Computed values

## Σ89 (850)[001] symmetric tilt grain boundary in fcc Al
PBEsol + Landauer transport results
remark: the same calculation in r2SCAN missed its lab check
Sharvin-corrected specific resistance: 0.363 fΩ m²
mean electron reflection probability: 34.9 %
specific Landauer conductance (per unit area): 0.9614 ×10¹⁵ S/m²

## FCC Cu (111)/C40 TaSi₂ (0001) heterostructure, stacking from bottom to top, 13:4 coincidence cell, strain ≤ 2.4%, close-packed rows rotated by 14° from one crystal to the next
PBEsol + Landauer transport results
remark: the same calculation in r2SCAN missed its lab check on sharp joins of pure metals; an idealized interface
Sharvin-corrected specific resistance: 3.18 fΩ m²
⟨R⟩ for electrons impinging from the bottom Cu lead: 81.8 %
mean electron reflection probability for incidence from the upper TaSi₂: 47.0 %
specific Landauer conductance (per unit area): 0.2023 ×10¹⁵ S/m²

## Ru(0001)/LaSi₂(100) junction between hcp Ru and ThSi₂-type LaSi₂, stacking from bottom to top, 30:3 coincidence cell, strain ≤ 1.5%, close-packed rows rotated by 26° from one crystal to the next
r2SCAN + Landauer transport results
remark: this method missed its lab check on sharp joins of pure metals; an idealized interface
Sharvin-corrected specific resistance: 2.90 fΩ m²
⟨R⟩ for electrons impinging from the bottom Ru lead: 85.9 %
mean electron reflection probability for incidence from the upper LaSi₂: 54.7 %
specific Landauer conductance (per unit area): 0.2421 ×10¹⁵ S/m²

## hcp-Ru(0001)/rocksalt-ZrN(001) (4 atomic layers)/hcp-Ru(0001) junction, written from the bottom layer up, lattice-matched with 5:3:5 surface cells, strains up to 1.4%, close-packed rows misoriented by 14° at the lower interface and 14° at the upper
LAK + Landauer transport results
remark: the same calculation in r2SCAN missed its lab check on sharp joins of pure metals; an idealized interface
Sharvin-corrected specific resistance: 3.34 fΩ m²
mean electron reflection probability: 85.0 %
specific Landauer conductance (per unit area): 0.2546 ×10¹⁵ S/m²